{"compound": "3C-SiC", "system": "Cd_Si center, charge state +1, 3 unpaired electrons", "method": "DFT (PBEsol)", "remark": "from a small supercell, whose images affect the defect strongly", "nearest-neighbor Cd–C distance (4 C atoms) [angstrom]": 2.16}